Relaxed structures from a DFT study of these cases:
- an N vacancy with added 2 H near the interface of pseudomorphic Al0.25Ga0.75N on GaN(0001)
- an N vacancy near the interface of pseudomorphic Al0.25Ga0.75N on GaN(0001)

They can include metastable forms and reference structures, such as a clean host or a free molecule. Learned potentials proposed many of the starting structures, and made any amorphous part.

A periodic cell (Al20Ga140H2N159, charge -1), relaxed in r2SCAN:
321
Lattice="12.7344 0 0 0 11.0283 0 0 0 25.7721" pbc="T T T"
N 3.182 1.839 0.658
N 6.364 1.841 0.707
N 9.546 1.837 0.659
N 12.731 1.838 0.704
N 1.587 4.594 0.704
N 4.774 4.594 0.705
N 7.952 4.595 0.706
N 11.14 4.593 0.703
N 3.183 7.355 0.705
N 6.365 7.353 0.661
N 9.546 7.354 0.704
N 12.732 7.353 0.657
N 1.591 10.108 0.702
N 4.772 10.11 0.706
N 7.958 10.108 0.707
N 11.137 10.106 0.703
Ga 1.596 0.921 1.329
Ga 4.767 0.923 1.335
Ga 7.96 0.921 1.335
Ga 11.132 0.919 1.329
Ga 3.181 3.67 1.331
Ga 6.363 3.676 1.347
Ga 9.545 3.669 1.329
Ga 12.73 3.675 1.341
Ga 1.584 6.437 1.33
Ga 4.779 6.435 1.333
Ga 7.951 6.436 1.335
Ga 11.144 6.437 1.327
Ga 3.182 9.192 1.343
Ga 6.364 9.184 1.335
Ga 9.547 9.189 1.346
Ga 12.732 9.185 1.329
N 1.594 0.918 3.28
N 4.768 0.924 3.288
N 7.954 0.919 3.287
N 11.13 0.914 3.279
N 3.179 3.675 3.283
N 6.36 3.676 3.296
N 9.54 3.671 3.28
N 12.726 3.673 3.289
N 1.587 6.437 3.281
N 4.778 6.433 3.284
N 7.954 6.433 3.288
N 11.139 6.436 3.276
N 3.182 9.195 3.289
N 6.363 9.189 3.288
N 9.546 9.187 3.294
N 12.732 9.191 3.28
Ga 3.178 1.842 3.936
Ga 6.362 1.838 3.933
Ga 9.544 1.837 3.929
Ga 12.729 1.826 3.911
Ga 1.587 4.596 3.919
Ga 4.767 4.596 3.933
Ga 7.953 4.595 3.931
Ga 11.129 4.598 3.913
Ga 9.548 7.349 3.932
Ga 3.186 7.356 3.918
Ga 6.365 7.353 3.934
Ga 12.727 7.355 3.921
Ga 1.588 10.11 3.928
Ga 4.774 10.114 3.931
Ga 7.955 10.109 3.932
Ga 11.139 10.105 3.928
N 3.175 1.849 5.887
N 6.361 1.839 5.883
N 9.543 1.836 5.878
N 12.725 1.812 5.852
N 1.576 4.598 5.868
N 4.761 4.595 5.886
N 7.949 4.594 5.881
N 11.119 4.599 5.856
N 9.551 7.345 5.883
N 3.194 7.363 5.862
N 6.369 7.355 5.883
N 12.725 7.357 5.865
N 1.588 10.109 5.878
N 4.776 10.12 5.881
N 7.957 10.108 5.883
N 11.139 10.098 5.878
Ga 1.587 0.919 6.526
Ga 4.766 0.929 6.533
Ga 7.951 0.918 6.526
Ga 11.131 0.906 6.514
Ga 3.163 3.688 6.535
Ga 6.356 3.678 6.529
Ga 9.541 3.674 6.524
Ga 12.704 3.654 6.462
Ga 4.775 6.437 6.524
Ga 7.959 6.431 6.528
Ga 11.148 6.427 6.527
Ga 1.594 6.454 6.484
Ga 0 9.186 6.531
Ga 3.184 9.198 6.521
Ga 6.363 9.194 6.528
Ga 9.548 9.182 6.527
N 12.674 3.62 8.379
N 1.614 6.48 8.41
N 1.591 0.925 8.473
N 4.76 0.945 8.48
N 7.947 0.914 8.476
N 11.117 0.888 8.459
N 3.134 3.716 8.505
N 6.351 3.68 8.476
N 9.537 3.666 8.474
N 4.787 6.441 8.467
N 7.966 6.428 8.477
N 11.165 6.416 8.481
N 0.007 9.182 8.482
N 3.191 9.213 8.466
N 6.364 9.198 8.477
N 9.548 9.171 8.478
Ga 1.49 4.639 9.004
Ga 6.36 1.844 9.124
Ga 9.544 1.826 9.115
Ga 12.708 1.81 9.093
Ga 4.76 4.611 9.139
Ga 7.951 4.59 9.121
Ga 11.145 4.569 9.113
Ga 0.034 7.338 9.143
Ga 9.569 7.33 9.123
Ga 3.203 7.373 9.111
Ga 6.377 7.357 9.119
Ga 1.597 10.118 9.125
Ga 4.776 10.133 9.125
Ga 7.962 10.103 9.12
Ga 11.145 10.085 9.121
Ga 3.166 1.873 9.153
H 0.831 4.817 10.439
N 12.655 1.709 11.033
N 3.287 7.447 11.044
N 6.383 1.843 11.076
N 9.545 1.812 11.068
N 3.192 1.921 11.087
N 4.855 4.623 11.07
N 7.983 4.589 11.073
N 11.132 4.555 11.076
N 0.113 7.283 11.091
N 9.597 7.311 11.076
N 6.419 7.37 11.067
N 11.155 10.033 11.072
N 1.607 10.132 11.076
N 7.979 10.1 11.074
N 4.806 10.163 11.076
Ga 11.106 0.834 11.709
Ga 7.955 0.908 11.713
Ga 1.601 0.967 11.697
Ga 4.761 0.978 11.711
H 1.486 3.514 11.691
Ga 12.645 3.526 11.716
Ga 6.387 3.679 11.707
Ga 9.545 3.651 11.718
Ga 1.839 6.259 11.695
Ga 7.989 6.424 11.711
Ga 11.221 6.403 11.709
Ga 4.817 6.457 11.7
Ga 0.052 9.136 11.708
Ga 9.56 9.147 11.7
Ga 3.21 9.235 11.698
Ga 6.375 9.204 11.709
Ga 3.127 3.927 11.788
N 1.622 0.949 13.671
N 4.749 0.944 13.679
N 7.99 0.933 13.677
N 11.104 0.919 13.674
N 9.546 3.631 13.681
N 6.377 3.678 13.659
N 12.692 3.671 13.688
N 7.939 6.448 13.676
N 11.185 6.445 13.677
N 1.575 6.46 13.712
N 4.824 6.461 13.674
N 0.01 9.152 13.674
N 3.194 9.201 13.653
N 6.374 9.158 13.673
N 9.553 9.18 13.651
N 3.215 3.648 13.758
Al 3.188 1.848 14.277
Ga 6.368 1.842 14.29
Al 9.551 1.83 14.277
Ga 12.729 1.83 14.294
Ga 1.59 4.594 14.284
Ga 4.79 4.607 14.306
Ga 7.962 4.592 14.292
Ga 11.13 4.596 14.305
Al 0.019 7.347 14.269
Ga 9.564 7.344 14.285
Ga 3.192 7.356 14.286
Al 6.378 7.356 14.272
Ga 1.598 10.117 14.277
Ga 4.782 10.118 14.284
Ga 7.966 10.106 14.286
Ga 11.15 10.095 14.284
N 3.185 1.831 16.182
N 9.552 1.836 16.175
N 6.376 7.355 16.172
N 9.555 7.386 16.247
N 12.733 7.353 16.176
N 1.626 10.091 16.244
N 4.751 10.093 16.248
N 7.995 10.091 16.247
N 11.114 10.087 16.247
N 6.37 1.875 16.252
N 12.732 1.867 16.256
N 1.555 4.574 16.259
N 4.819 4.585 16.268
N 7.931 4.577 16.253
N 11.165 4.58 16.265
N 3.194 7.392 16.254
Ga 1.599 0.92 16.848
Ga 4.771 0.923 16.848
Ga 7.966 0.921 16.847
Ga 11.136 0.916 16.848
Ga 3.184 3.67 16.836
Al 12.732 3.674 16.843
Ga 1.59 6.436 16.836
Ga 7.958 6.437 16.847
Ga 0.005 9.181 16.843
Al 3.188 9.192 16.84
Ga 6.371 9.184 16.845
Al 9.554 9.187 16.841
Al 6.371 3.677 16.85
Ga 9.55 3.667 16.853
Ga 4.788 6.443 16.852
Ga 11.152 6.439 16.851
N 6.37 3.675 18.744
N 12.732 3.674 18.74
N 3.185 9.193 18.737
N 9.552 9.189 18.737
N 1.625 0.938 18.81
N 4.745 0.938 18.81
N 7.993 0.937 18.808
N 11.108 0.935 18.809
N 3.185 3.638 18.805
N 9.55 3.635 18.813
N 1.561 6.453 18.804
N 4.812 6.455 18.813
N 7.928 6.452 18.809
N 11.177 6.453 18.812
N 0.002 9.152 18.807
N 6.369 9.152 18.807
Ga 0 1.843 19.406
Al 3.185 1.839 19.404
Ga 6.369 1.843 19.408
Al 9.551 1.836 19.409
Ga 1.587 4.592 19.4
Ga 4.781 4.592 19.404
Ga 7.954 4.592 19.41
Ga 11.149 4.591 19.407
Al 0.003 7.352 19.404
Ga 3.184 7.36 19.403
Al 6.37 7.353 19.408
Ga 9.552 7.358 19.408
Ga 1.599 10.106 19.406
Ga 4.771 10.106 19.406
Ga 7.966 10.105 19.406
Ga 11.139 10.104 19.406
N 3.184 1.838 21.296
N 9.55 1.837 21.299
N 0.001 7.352 21.296
N 6.368 7.353 21.298
N -0.001 1.875 21.367
N 6.367 1.875 21.368
N 1.558 4.576 21.364
N 4.808 4.576 21.366
N 7.926 4.576 21.369
N 11.174 4.576 21.368
N 3.184 7.391 21.366
N 9.55 7.39 21.368
N 1.625 10.09 21.367
N 4.743 10.09 21.367
N 7.992 10.09 21.367
N 11.109 10.089 21.366
Ga 1.598 0.923 21.966
Ga 4.768 0.923 21.967
Ga 7.964 0.922 21.969
Ga 11.136 0.922 21.967
Al 0 3.676 21.967
Ga 3.183 3.669 21.965
Al 6.366 3.676 21.969
Ga 9.55 3.668 21.968
Ga 1.586 6.436 21.965
Ga 4.781 6.437 21.966
Ga 7.952 6.437 21.969
Ga 11.149 6.437 21.966
Ga 0 9.182 21.966
Al 3.184 9.19 21.968
Ga 6.367 9.183 21.968
Al 9.55 9.19 21.969
N 1.625 0.939 23.923
N 4.739 0.939 23.924
N 7.991 0.938 23.925
N 11.105 0.938 23.924
N 3.182 3.636 23.923
N 9.548 3.635 23.925
N 6.365 3.676 23.862
N 12.733 3.676 23.86
N 1.556 6.453 23.923
N 4.809 6.453 23.924
N 7.922 6.453 23.925
N 11.176 6.453 23.924
N 6.366 9.15 23.925
N 12.733 9.15 23.923
N 3.183 9.19 23.861
N 9.548 9.19 23.861
Al 3.182 1.838 24.534
Ga 6.365 1.842 24.528
Al 9.548 1.837 24.535
Ga 12.733 1.842 24.525
Ga 1.586 4.593 24.525
Ga 4.777 4.593 24.526
Ga 7.952 4.593 24.527
Ga 11.144 4.592 24.525
Al -0.001 7.352 24.533
Ga 3.183 7.356 24.526
Al 6.366 7.352 24.536
Ga 9.549 7.356 24.526
Ga 1.594 10.107 24.524
Ga 4.77 10.108 24.527
Ga 7.961 10.107 24.529
Ga 11.137 10.106 24.525

A periodic cell (Al20Ga140H2N159, net moment 1 μB), relaxed in r2SCAN:
321
Lattice="12.7344 0 0 0 11.0283 0 0 0 25.7721" pbc="T T T"
N 3.181 1.838 0.669
N 6.364 1.839 0.714
N 9.546 1.837 0.666
N 12.73 1.839 0.713
N 1.587 4.594 0.715
N 4.773 4.595 0.715
N 7.952 4.595 0.713
N 11.14 4.595 0.714
N 3.18 7.354 0.715
N 6.363 7.353 0.67
N 9.546 7.355 0.714
N 12.732 7.353 0.669
N 1.59 10.106 0.714
N 4.77 10.107 0.716
N 7.956 10.108 0.716
N 11.137 10.106 0.714
Ga 1.594 0.919 1.333
Ga 4.767 0.92 1.338
Ga 7.959 0.921 1.339
Ga 11.131 0.919 1.334
Ga 3.18 3.669 1.337
Ga 6.363 3.675 1.348
Ga 9.544 3.669 1.333
Ga 12.73 3.675 1.347
Ga 1.583 6.437 1.338
Ga 4.776 6.438 1.339
Ga 7.949 6.437 1.339
Ga 11.143 6.439 1.335
Ga 6.363 9.184 1.342
Ga 12.731 9.184 1.34
Ga 3.179 9.189 1.354
Ga 9.546 9.19 1.351
N 1.59 0.912 3.286
N 4.769 0.914 3.293
N 7.954 0.917 3.294
N 11.13 0.913 3.287
N 3.179 3.67 3.293
N 6.362 3.672 3.298
N 9.54 3.669 3.286
N 12.726 3.672 3.298
N 1.584 6.432 3.295
N 4.77 6.435 3.295
N 7.95 6.433 3.294
N 11.138 6.438 3.289
N 3.178 9.186 3.306
N 6.361 9.186 3.297
N 9.544 9.188 3.302
N 12.729 9.185 3.297
Ga 3.178 1.829 3.926
Ga 6.361 1.833 3.931
Ga 9.544 1.834 3.93
Ga 12.727 1.824 3.913
Ga 1.587 4.592 3.923
Ga 4.772 4.596 3.924
Ga 7.952 4.594 3.927
Ga 11.127 4.597 3.912
Ga 3.176 7.348 3.937
Ga 12.729 7.349 3.937
Ga 6.361 7.35 3.938
Ga 9.543 7.35 3.931
Ga 1.586 10.106 3.936
Ga 4.77 10.105 3.937
Ga 7.952 10.107 3.934
Ga 11.137 10.105 3.933
N 3.177 1.823 5.878
N 6.359 1.832 5.886
N 9.544 1.831 5.883
N 12.725 1.813 5.861
N 1.583 4.583 5.88
N 4.776 4.598 5.876
N 7.949 4.594 5.881
N 11.116 4.6 5.859
N 3.171 7.343 5.896
N 6.358 7.35 5.892
N 12.732 7.345 5.894
N 9.541 7.35 5.886
N 1.585 10.104 5.893
N 4.766 10.102 5.893
N 7.951 10.106 5.889
N 11.136 10.1 5.888
Ga 1.583 0.916 6.524
Ga 4.769 0.912 6.528
Ga 7.951 0.915 6.524
Ga 11.134 0.91 6.522
Ga 3.192 3.663 6.486
Ga 6.362 3.671 6.519
Ga 9.537 3.672 6.512
Ga 12.697 3.655 6.456
Ga 1.583 6.419 6.527
Ga 4.767 6.431 6.53
Ga 7.951 6.43 6.525
Ga 11.133 6.431 6.519
Ga 3.174 9.183 6.535
Ga 6.36 9.187 6.529
Ga 9.543 9.186 6.527
Ga 12.729 9.185 6.53
N 12.66 3.64 8.38
N 3.209 3.66 8.436
N 1.583 0.926 8.484
N 4.767 0.913 8.485
N 7.95 0.915 8.478
N 11.131 0.907 8.477
N 6.365 3.671 8.473
N 9.53 3.669 8.463
N 1.58 6.385 8.508
N 4.764 6.435 8.486
N 7.951 6.433 8.48
N 11.135 6.435 8.473
N 0 9.181 8.486
N 3.169 9.177 8.493
N 6.36 9.19 8.483
N 9.544 9.188 8.483
Ga 1.555 4.499 8.964
Ga 3.181 1.843 9.117
Ga 6.362 1.835 9.118
Ga 9.543 1.835 9.111
Ga 12.714 1.84 9.115
Ga 4.782 4.596 9.11
Ga 7.954 4.595 9.114
Ga 11.118 4.592 9.086
Ga 3.167 7.334 9.145
Ga 12.73 7.34 9.127
Ga 6.36 7.353 9.121
Ga 9.545 7.35 9.121
Ga 1.584 10.115 9.127
Ga 4.767 10.104 9.122
Ga 7.952 10.109 9.12
Ga 11.138 10.104 9.121
H 1.216 4.076 10.509
N 11.078 4.622 11.039
N 6.372 1.841 11.076
N 9.544 1.844 11.066
N 3.187 1.883 11.078
N 12.714 1.87 11.078
N 4.877 4.619 11.059
N 7.977 4.612 11.068
N -0.001 7.376 11.076
N 3.168 7.373 11.098
N 6.366 7.368 11.074
N 9.55 7.364 11.077
N 1.588 10.147 11.084
N 4.775 10.126 11.078
N 7.955 10.117 11.076
N 11.141 10.125 11.077
H 2.347 4.984 11.616
Ga 4.779 0.93 11.721
Ga 7.962 0.921 11.716
Ga 11.137 0.936 11.716
Ga 1.582 0.966 11.719
Ga 6.419 3.679 11.709
Ga 9.54 3.678 11.712
Ga 12.679 3.759 11.683
Ga 7.959 6.446 11.713
Ga 11.146 6.445 11.715
Ga 4.774 6.451 11.718
Ga -0.001 9.217 11.721
Ga 3.179 9.214 11.712
Ga 6.366 9.2 11.718
Ga 9.551 9.2 11.706
Ga 3.345 3.692 11.761
Ga 1.563 6.471 11.827
N 0.016 3.69 13.645
N 4.752 0.948 13.68
N 7.995 0.948 13.677
N 1.629 0.953 13.68
N 11.114 0.951 13.676
N 3.216 3.638 13.713
N 6.383 3.686 13.657
N 9.561 3.652 13.674
N 4.81 6.463 13.682
N 7.932 6.461 13.676
N 11.179 6.467 13.679
N 0 9.173 13.682
N 3.19 9.211 13.66
N 6.371 9.166 13.678
N 9.553 9.203 13.654
N 1.566 6.503 13.771
Al 3.192 1.84 14.298
Ga 6.375 1.85 14.298
Ga 0.005 1.852 14.291
Al 9.556 1.851 14.281
Ga 1.608 4.615 14.291
Ga 4.799 4.612 14.314
Ga 7.972 4.608 14.298
Ga 11.153 4.611 14.294
Ga 3.204 7.382 14.323
Al 6.373 7.363 14.282
Ga 9.553 7.364 14.293
Al 12.725 7.38 14.313
Ga 1.595 10.124 14.298
Ga 4.782 10.123 14.299
Ga 7.963 10.12 14.295
Ga 11.142 10.126 14.296
N 3.189 1.843 16.188
N 9.554 1.85 16.175
N 0.004 1.885 16.25
N 11.18 4.589 16.25
N 6.373 7.363 16.176
N 12.728 7.37 16.199
N 6.372 1.885 16.254
N 1.568 4.586 16.252
N 4.817 4.59 16.264
N 7.935 4.588 16.253
N 3.197 7.404 16.274
N 9.553 7.399 16.251
N 1.626 10.102 16.255
N 4.75 10.103 16.255
N 7.993 10.102 16.251
N 11.113 10.105 16.252
Ga 1.6 0.933 16.86
Ga 4.776 0.932 16.862
Ga 7.97 0.933 16.856
Ga 11.14 0.935 16.855
Al 0.007 3.687 16.85
Ga 3.189 3.679 16.857
Al 6.376 3.685 16.857
Ga 9.557 3.679 16.856
Ga 1.589 6.449 16.853
Ga 4.791 6.449 16.868
Ga 7.957 6.448 16.857
Ga 11.147 6.447 16.863
Ga 0.001 9.2 16.865
Al 3.188 9.206 16.861
Ga 6.371 9.193 16.857
Al 9.553 9.201 16.852
N 0.002 3.685 18.742
N 6.372 3.684 18.747
N 9.553 9.198 18.743
N 1.626 0.948 18.816
N 4.746 0.946 18.817
N 7.995 0.946 18.812
N 11.111 0.947 18.812
N 3.187 3.646 18.814
N 9.554 3.646 18.812
N 1.561 6.461 18.813
N 4.813 6.461 18.821
N 7.928 6.461 18.813
N 11.175 6.46 18.817
N 0.001 9.164 18.819
N 3.185 9.202 18.75
N 6.37 9.16 18.813
Al 3.186 1.847 19.417
Al 9.553 1.846 19.416
Ga 0.002 1.854 19.417
Ga 6.371 1.852 19.419
Ga 1.589 4.601 19.416
Ga 4.785 4.599 19.419
Ga 7.957 4.6 19.418
Ga 11.151 4.599 19.418
Al 0.002 7.36 19.415
Ga 3.185 7.367 19.418
Al 6.371 7.361 19.419
Ga 9.552 7.367 19.419
Ga 1.599 10.116 19.422
Ga 4.773 10.114 19.421
Ga 7.967 10.114 19.417
Ga 11.137 10.116 19.418
N 3.184 1.844 21.305
N 9.551 1.844 21.304
N 0.001 7.358 21.304
N 6.368 7.359 21.307
N 0 1.882 21.374
N 6.368 1.881 21.375
N 1.559 4.582 21.374
N 4.809 4.582 21.376
N 7.927 4.582 21.375
N 11.176 4.582 21.375
N 3.184 7.396 21.375
N 9.551 7.396 21.375
N 1.625 10.097 21.377
N 4.744 10.096 21.376
N 7.992 10.096 21.374
N 11.109 10.096 21.375
Ga 1.598 0.929 21.978
Ga 4.769 0.928 21.978
Ga 7.966 0.928 21.977
Ga 11.136 0.928 21.977
Al 0 3.682 21.978
Ga 3.184 3.674 21.977
Al 6.367 3.681 21.979
Ga 9.551 3.674 21.977
Ga 1.585 6.442 21.977
Ga 4.782 6.443 21.978
Ga 7.953 6.442 21.979
Ga 11.149 6.443 21.977
Ga 0 9.188 21.977
Al 3.184 9.195 21.979
Ga 6.368 9.188 21.979
Al 9.55 9.196 21.979
N 1.625 0.942 23.934
N 4.739 0.941 23.934
N 7.992 0.941 23.932
N 11.106 0.941 23.933
N 3.182 3.639 23.933
N 9.549 3.639 23.933
N 6.365 3.679 23.87
N 12.733 3.679 23.87
N 1.555 6.456 23.933
N 4.808 6.457 23.934
N 7.922 6.456 23.933
N 11.175 6.457 23.933
N 3.182 9.193 23.871
N 6.365 9.153 23.934
N 9.548 9.193 23.87
N 12.732 9.152 23.932
Al 3.182 1.841 24.543
Ga 6.365 1.845 24.534
Al 9.548 1.84 24.542
Ga 12.732 1.845 24.534
Ga 1.586 4.596 24.535
Ga 4.777 4.596 24.535
Ga 7.953 4.596 24.534
Ga 11.144 4.596 24.534
Ga 3.182 7.359 24.535
Al 6.365 7.355 24.545
Ga 9.548 7.36 24.535
Al 12.733 7.355 24.543
Ga 1.594 10.108 24.534
Ga 4.77 10.109 24.536
Ga 7.961 10.11 24.536
Ga 11.137 10.109 24.534

A periodic cell (Al20Ga140H2N159, charge -2, net moment 1 μB), relaxed in r2SCAN:
321
Lattice="12.7344 0 0 0 11.0283 0 0 0 25.7721" pbc="T T T"
N -0.001 1.833 0.707
N 3.183 1.831 0.661
N 6.366 1.833 0.707
N 9.55 1.831 0.661
N 1.589 4.588 0.707
N 4.776 4.589 0.708
N 7.956 4.588 0.707
N 11.144 4.589 0.708
N 0 7.345 0.662
N 3.182 7.346 0.708
N 6.365 7.345 0.663
N 9.551 7.347 0.709
N 1.593 10.098 0.709
N 4.771 10.099 0.709
N 7.96 10.101 0.709
N 11.141 10.099 0.709
Ga 1.596 0.913 1.335
Ga 4.769 0.913 1.337
Ga 7.963 0.914 1.337
Ga 11.136 0.913 1.336
Ga 0 3.669 1.349
Ga 3.182 3.663 1.337
Ga 6.366 3.669 1.348
Ga 9.55 3.663 1.336
Ga 1.586 6.428 1.341
Ga 4.778 6.43 1.341
Ga 7.953 6.429 1.338
Ga 11.149 6.43 1.341
Ga 0 9.174 1.343
Ga 6.366 9.176 1.339
Ga 3.182 9.18 1.355
Ga 9.55 9.182 1.351
N 1.593 0.904 3.285
N 4.774 0.904 3.288
N 7.96 0.907 3.288
N 11.139 0.904 3.287
N -0.001 3.663 3.296
N 3.183 3.661 3.288
N 6.366 3.664 3.295
N 9.55 3.662 3.287
N 1.589 6.42 3.291
N 4.773 6.425 3.294
N 7.956 6.424 3.29
N 11.148 6.426 3.294
N 0.001 9.17 3.297
N 3.182 9.172 3.304
N 6.367 9.175 3.292
N 9.55 9.178 3.299
Ga 0 1.821 3.927
Ga 3.183 1.823 3.931
Ga 6.366 1.824 3.93
Ga 9.551 1.825 3.933
Ga 1.592 4.583 3.936
Ga 4.774 4.585 3.932
Ga 7.959 4.584 3.93
Ga 11.141 4.585 3.931
Ga 6.365 7.34 3.94
Ga 9.551 7.339 3.936
Ga 1.59 10.095 3.937
Ga 4.774 10.094 3.936
Ga 7.957 10.097 3.934
Ga 11.144 10.094 3.935
Ga 0.007 7.334 3.955
Ga 3.175 7.333 3.952
N 3.183 1.814 5.875
N 6.365 1.82 5.88
N 9.55 1.821 5.882
N 12.733 1.813 5.872
N 1.59 4.57 5.881
N 4.776 4.584 5.878
N 7.957 4.583 5.879
N 11.137 4.584 5.877
N 0.014 7.324 5.911
N 3.166 7.323 5.91
N 6.364 7.337 5.89
N 9.551 7.337 5.888
N 1.59 10.091 5.887
N 4.771 10.088 5.888
N 7.957 10.094 5.886
N 11.144 10.088 5.886
Ga 1.59 0.903 6.525
Ga 4.773 0.901 6.524
Ga 7.957 0.904 6.525
Ga 11.143 0.9 6.523
Ga 3.184 3.655 6.519
Ga 6.366 3.661 6.519
Ga 9.549 3.662 6.519
Ga 12.73 3.654 6.516
Ga 4.77 6.418 6.535
Ga 7.958 6.418 6.529
Ga 11.144 6.418 6.535
Ga 0.003 9.169 6.535
Ga 3.177 9.168 6.536
Ga 6.365 9.175 6.53
Ga 9.55 9.174 6.53
Ga 1.59 6.376 6.596
N 3.215 3.634 8.442
N 12.697 3.632 8.44
N 1.592 0.905 8.475
N 4.784 0.893 8.473
N 7.958 0.903 8.476
N 11.132 0.893 8.472
N 6.376 3.659 8.467
N 9.539 3.66 8.464
N 4.769 6.424 8.485
N 7.958 6.422 8.481
N 11.146 6.425 8.485
N 0.005 9.171 8.484
N 3.176 9.169 8.488
N 6.368 9.174 8.482
N 9.549 9.174 8.484
N 1.589 6.331 8.571
Ga 3.194 1.819 9.111
Ga 6.367 1.825 9.113
Ga 9.549 1.827 9.109
Ga 12.722 1.817 9.11
Ga 4.778 4.577 9.103
Ga 7.959 4.583 9.115
Ga 11.134 4.578 9.101
Ga 0.017 7.327 9.144
Ga 3.163 7.322 9.145
Ga 6.362 7.337 9.123
Ga 9.554 7.336 9.126
Ga 1.59 10.102 9.126
Ga 4.775 10.091 9.12
Ga 7.957 10.096 9.12
Ga 11.143 10.092 9.12
Ga 1.588 4.406 9.298
N 4.835 4.596 11.045
N 11.08 4.598 11.044
N 3.208 1.833 11.064
N 6.38 1.838 11.069
N 9.537 1.843 11.063
N 12.713 1.83 11.066
N 7.962 4.602 11.069
N 3.194 7.435 11.086
N 6.362 7.353 11.075
N 9.553 7.352 11.081
N 12.715 7.454 11.081
N 1.59 10.148 11.082
N 4.798 10.133 11.075
N 7.956 10.107 11.077
N 11.121 10.139 11.075
Ga 0.034 3.731 11.591
Ga 3.161 3.725 11.621
Ga 4.788 0.937 11.713
Ga 7.961 0.917 11.708
Ga 11.127 0.942 11.712
Ga 1.595 0.962 11.703
Ga 6.381 3.678 11.692
Ga 9.539 3.679 11.702
H 0.645 5.249 11.678
Ga 4.749 6.429 11.703
Ga 7.957 6.436 11.706
Ga 11.172 6.434 11.701
Ga 3.195 9.248 11.707
Ga 6.366 9.186 11.712
Ga 9.551 9.19 11.701
Ga 12.719 9.255 11.72
H 2.53 5.22 11.766
Ga 1.584 6.593 11.857
N 0.019 3.681 13.609
N 6.372 3.688 13.647
N 7.992 0.946 13.674
N 1.625 0.952 13.67
N 4.753 0.952 13.677
N 11.108 0.957 13.676
N 3.181 3.636 13.658
N 9.554 3.653 13.67
N 4.803 6.463 13.673
N 7.93 6.46 13.672
N 11.184 6.468 13.674
N 3.192 9.225 13.661
N 6.368 9.163 13.678
N 9.552 9.201 13.654
N 12.726 9.192 13.688
N 1.562 6.549 13.813
Ga 0.007 1.864 14.267
Al 3.184 1.855 14.264
Ga 6.371 1.854 14.284
Al 9.551 1.855 14.272
Ga 1.599 4.63 14.253
Ga 4.762 4.599 14.263
Ga 7.962 4.606 14.282
Ga 11.166 4.602 14.256
Ga 3.209 7.395 14.324
Al 6.366 7.357 14.268
Ga 9.555 7.358 14.28
Al 12.715 7.398 14.316
Ga 1.593 10.132 14.291
Ga 4.783 10.131 14.291
Ga 7.96 10.118 14.286
Ga 11.135 10.136 14.291
N 3.185 1.848 16.167
N 0.001 1.888 16.238
N 6.37 1.886 16.245
N 9.549 1.851 16.169
N 1.562 4.593 16.236
N 4.807 4.588 16.236
N 7.929 4.589 16.244
N 11.178 4.589 16.231
N 6.369 7.363 16.168
N 9.549 7.399 16.244
N 12.716 7.38 16.205
N 7.99 10.102 16.247
N 3.2 7.412 16.279
N 1.624 10.106 16.254
N 4.749 10.107 16.252
N 11.107 10.11 16.252
Ga 1.598 0.939 16.842
Ga 4.77 0.938 16.845
Ga 7.966 0.934 16.844
Ga 11.138 0.941 16.842
Al 0.005 3.691 16.83
Ga 3.181 3.684 16.833
Al 6.366 3.689 16.835
Ga 9.556 3.683 16.837
Ga 4.788 6.443 16.85
Ga 7.953 6.448 16.842
Ga 11.142 6.444 16.849
Ga 1.585 6.453 16.832
Ga 6.368 9.192 16.846
Al 9.55 9.201 16.842
Al 3.187 9.211 16.855
Ga 12.731 9.208 16.859
N 0 3.686 18.728
N 6.368 3.685 18.731
N 3.184 9.205 18.745
N 9.551 9.198 18.736
N 1.625 0.95 18.804
N 4.744 0.948 18.806
N 7.993 0.946 18.804
N 11.11 0.949 18.804
N 3.184 3.647 18.799
N 9.552 3.646 18.8
N 1.559 6.462 18.801
N 4.812 6.458 18.809
N 7.926 6.46 18.803
N 11.172 6.458 18.809
N 0 9.166 18.816
N 6.368 9.159 18.806
Al 3.184 1.848 19.403
Al 9.551 1.847 19.403
Ga 0.001 1.856 19.404
Ga 6.368 1.854 19.405
Ga 1.587 4.602 19.4
Ga 4.781 4.598 19.405
Ga 7.954 4.599 19.403
Ga 11.149 4.598 19.406
Al 0 7.36 19.402
Ga 3.184 7.367 19.403
Al 6.368 7.359 19.407
Ga 9.55 7.366 19.408
Ga 1.598 10.119 19.412
Ga 4.772 10.116 19.41
Ga 7.965 10.113 19.407
Ga 11.135 10.117 19.409
N 3.184 1.842 21.293
N 9.551 1.842 21.293
N 0 7.356 21.293
N 6.368 7.356 21.296
N 0 1.88 21.364
N 6.368 1.88 21.364
N 1.558 4.579 21.362
N 4.809 4.579 21.365
N 7.926 4.579 21.363
N 11.176 4.579 21.365
N 3.184 7.394 21.364
N 9.55 7.394 21.366
N 1.625 10.095 21.369
N 4.743 10.094 21.368
N 7.992 10.094 21.366
N 11.108 10.095 21.367
Ga 1.599 0.927 21.97
Ga 4.769 0.927 21.969
Ga 7.966 0.926 21.968
Ga 11.136 0.927 21.969
Al 0.001 3.679 21.969
Ga 3.183 3.672 21.968
Al 6.367 3.679 21.969
Ga 9.551 3.672 21.969
Ga 1.585 6.44 21.967
Ga 4.782 6.44 21.968
Ga 7.952 6.439 21.97
Ga 11.15 6.44 21.968
Ga -0.001 9.185 21.969
Al 3.184 9.193 21.97
Ga 6.367 9.185 21.971
Al 9.55 9.193 21.971
N 1.627 0.937 23.925
N 4.74 0.937 23.925
N 7.994 0.937 23.924
N 11.107 0.937 23.925
N 3.183 3.634 23.924
N 9.551 3.634 23.924
N 0 3.675 23.86
N 6.367 3.675 23.86
N 1.557 6.452 23.923
N 4.81 6.452 23.924
N 7.924 6.452 23.925
N 11.178 6.452 23.924
N 0 9.147 23.924
N 6.367 9.147 23.926
N 3.184 9.188 23.861
N 9.551 9.188 23.862
Ga 0 1.841 24.53
Al 3.183 1.836 24.538
Ga 6.367 1.84 24.53
Al 9.551 1.835 24.538
Ga 1.588 4.591 24.53
Ga 4.779 4.591 24.53
Ga 7.955 4.59 24.53
Ga 11.147 4.591 24.53
Al 0 7.349 24.539
Al 6.366 7.349 24.54
Ga 3.183 7.354 24.531
Ga 9.551 7.354 24.532
Ga 1.596 10.103 24.531
Ga 4.77 10.104 24.531
Ga 7.963 10.104 24.531
Ga 11.139 10.104 24.531
